Simulation summary

Calculations on Zr-site Sc in zirconium dioxide (ZrO₂) [P4₂/nmc] (sublattice concentration 1/8) with MACE-MPA-0 (machine-learned potential) yield an energy of substitution of 1.69 eV.
With GGA-PBE, we obtain for N-site C (site 2 of 4) in alpha-silicon nitride [P31c] (sublattice concentration 1/16) (remark: doubtful: it includes the strain energy of another functional's geometry) an energy of substitution of 3.11 eV.
With r²SCAN, we obtain for La-site Ca in LaPd₂Sb₂ [P4/nmm] (sublattice concentration 1/6) (remark: doubtful: it includes the strain energy of another functional's geometry) an energy of substitution of 1.07 eV.
With GGA-PBEsol, we obtain for Sr-site Y in SrPt₂ [Fd3̄m] (sublattice concentration 1/8) an energy of substitution of -0.64 eV.
Calculations on O-site H (next to 3 In and 1 Zn) in CdZnIn₄O₈ [I4̄m2] (sublattice concentration 1/16) with MACE-MPA-0+D3(BJ) (machine-learned potential) yield an energy of substitution of 3.95 eV.
Calculations on Sr substituting for Y in tetragonal YOCl [P4/nmm] (1 in 8) with PET-OMat-S (machine-learned potential) yield an energy of substitution of 2.48 eV.
With SevenNet-0 (machine-learned potential), we obtain for Al-site Ge in In₂AlAs₂Sb [P3m1] (sublattice concentration 1/4) an energy of substitution of 0.83 eV.
With rev-vdW-DF2, we obtain for Si-site As (next to 6 Co, 1 Rh and 6 Si) in RhCo₃Si₄ [R3] (sublattice concentration 1/16) (remark: doubtful: it includes the strain energy of another functional's geometry) an energy of substitution of 1.41 eV.
Calculations on Sb substituting for Se (site 5 of 8) in TaWMo2Se8 [P3m1] (1 in 24) with PET-MAD-S 1.6 (machine-learned potential) (remark: doubtful: it includes the strain energy of another functional's geometry) yield an energy of substitution of 2.13 eV.
Calculations on Si-site Zn (next to 1 Nb, 5 Pt and 2 Si) in NbPt₂Si₃ [Pmc2₁] (sublattice concentration 1/12) with GGA-PBE (remark: doubtful: it includes the strain energy of another functional's geometry) yield an energy of substitution of 1.11 eV.
With SevenNet-0+D3(BJ) (machine-learned potential), we obtain for Zn substituting for Mg in diopside (CaMgSi2O6) [C2/c] (1 in 4) an energy of substitution of 3.25 eV.
With PBE+D3, we obtain for Cd-site Au in CaCdGeP₂ [P6₃mc] (sublattice concentration 1/6) (remark: doubtful: it includes the strain energy of another functional's geometry) an energy of substitution of 0.30 eV.
Calculations on B-site C in hexagonal rhenium diboride (sublattice concentration 1/16) with rSCAN (remark: doubtful: it includes the strain energy of another functional's geometry) yield an energy of substitution of 1.61 eV.
Calculations on Y-site Zr in tetragonal yttrium dicarbide (sublattice concentration 1/8) with DFT-LDA (remark: doubtful: it includes the strain energy of another functional's geometry) yield an energy of substitution of 0.55 eV.
Calculations on Al-site Si in In₃AlO₆ [R3] (sublattice concentration 1/4) with GGA-PBE yield an energy of substitution of 1.73 eV.
Calculations on Al-site B in AlGa₃N₄ [P4̄3m] (sublattice concentration 1/4) with DFT-LDA yield an energy of substitution of 1.88 eV.